DFT (PBEsol) run on cubic AlGa7 (Fm-3m, #225) finished: energy of formation = 0.02 eV/atom
DFT (PBEsol) run on tetragonal CdMgS2 (I-42d, #122) finished: energy of formation = -1.02 eV/atom
SCAN run on trigonal AlHgRbF6 (P312, #149) (remark: doubtful: it includes the strain energy of another functional's geometry) finished: energy of formation = -2.93 eV/atom
r2SCAN meta-GGA run on MgLaGa2 (P4/mmm) finished: energy of formation = -0.41 eV/atom
DFT-LDA run on monoclinic NaCP (Cc, #9) finished: energy of formation = 0.84 eV/atom
r2SCAN meta-GGA run on rhombohedral IrCsS2 (R3m, #160) finished: energy of formation = -0.82 eV/atom
vdW-DF run on cubic AlIrOsHf (F-43m, #216) finished: energy of formation = -0.84 eV/atom
HSE06 hybrid DFT run on orthorhombic Co2Fe3Zr (Imm2, #44) finished: energy of formation = -0.24 eV/atom